First-principles data

With ωB97M-V/C-PCM//B3LYP-D4, we obtain for the reaction of the silicon oxynitride model cluster Si(NH<sub>2</sub>)<sub>2</sub>(OH)-OSiH<sub>3</sub> with H<sub>3</sub>PO<sub>4</sub> and H<sub>3</sub>O⁺ in water to break the Si–O bond (associative mechanism, 3 additional explicit waters, preformed etchant complex at 1 mol/L) (remark: this method missed its lab check) a Gibbs energy of the eighth transition state relative to the separated reactants (Si-O breaks, 25 °C) of -28.2 kJ/mol and a ΔG<sub>PC</sub> relative to isolated reactants (T = 25 °C) of -66.8 kJ mol⁻¹.